Simulation summary

Q: What does r2SCAN with spin-orbit coupling give for Cs$_{2}$HfLi$_{2}$Te$_{4}$ [C222]?
A: The r2SCAN Rashba coefficient α$_{R}$ at the CBM is 0.09 eV Å, the uniaxial spin fraction at the CB edge (r2SCAN) is 51 %, the overall uniaxial spin fraction at the conduction band minimum in r²SCAN is 51 % and the valley splitting energy at the top of the valence band with the r2SCAN meta-GGA is 0.000 meV.

Task: estimate the r2SCAN with spin-orbit coupling result for NiS$_{4}$Zr$_{2}$ [Cm].
Answer: r2SCAN Rashba coefficient α$_{R}$ at the CBM 0.10 eV Å, uniaxial spin fraction at the CB edge (r2SCAN) 57 %, overall uniaxial spin fraction at the conduction band minimum in r²SCAN 55 % and valley splitting energy at the top of the valence band with the r2SCAN meta-GGA 0.000 meV

Task: estimate the r2SCAN with spin-orbit coupling result for LiCu2RhCl6 [C2].
Answer: r2SCAN Rashba coefficient α$_{R}$ at the CBM 0.03 eV Å and valley splitting energy at the top of the valence band with the r2SCAN meta-GGA 0.000 meV

Task: estimate the r2SCAN with spin-orbit coupling result for I$_{4}$O$_{8}$Pb$_{5}$Ta$_{2}$ [P1].
Answer: r2SCAN Rashba coefficient α$_{R}$ at the CBM 1.66 eV Å, uniaxial spin fraction at the CB edge (r2SCAN) 89 %, overall uniaxial spin fraction at the conduction band minimum in r²SCAN 69 % and valley splitting energy at the top of the valence band with the r2SCAN meta-GGA 0.000 meV

Task: estimate the r2SCAN with spin-orbit coupling result for BiTeI [P3m1].
Answer: r2SCAN Rashba coefficient α$_{R}$ at the CBM 2.73 eV Å, uniaxial spin fraction at the CB edge (r2SCAN) 50 %, overall uniaxial spin fraction at the conduction band minimum in r²SCAN 50 % and valley splitting energy at the top of the valence band with the r2SCAN meta-GGA 0.000 meV